First-principles data

1. F⁻-induced Si–O bond scission in the SiO2 model cluster SiF3-OSiH3 in water, no explicit water beyond the model, etchant concentration 1 mol·L⁻¹, associative mechanism: ωB97M-V/SMD//B3LYP-D4 (remark: this method missed its lab check; rough, as its top isn't a saddle; with so few waters the barrier may be far off) effective activation Gibbs energy at 25 °C (maximum rise above the lowest preceding minimum, reactants included) 147.7 kJ mol⁻¹, log10 k (Eyring, per bond, k in s⁻¹, 25 °C, 1 M etchant) -13.1, Eyring log(k2/M⁻¹ s⁻¹) per bond at 25 °C and infinite dilution 7.0
2. interstitial C near the Si4O5N2/Si(001) interface, 0.7 Å into the Si from interface 2, bonded to 1 H + 3 Si at charge +2, bonded to 3 Si at charge -2: DFT-HSE06 (remark: one site in one model; its rebonding leaves an atom further out short of a bond) total spin moment in charge state -2 0.00 μ_B, nearest-neighbour distance of the C atom (C–Si), q = -2 1.790 angstrom, q_IAO(C), charge state -2 -1.15 e